We ran DD-PBE0 on HSE06 geometries on Ga on Si's site next to Ga on Si's site in diamond cubic Si [Fd-3m] (charge -1, spin 1/2, about D3d symmetry, nucleus: Si with 4 Si at 2.35 to 2.36 Å, 3.75 Å from the atom with the most spin, mean of 6 alike) (remark: the isotropic part lacks core polarization) and found that its isotropic HFCC of ²⁹Si is -17.2 MHz and its b(²⁹Si) (A∥ = a + 2b) is -3.94 MHz.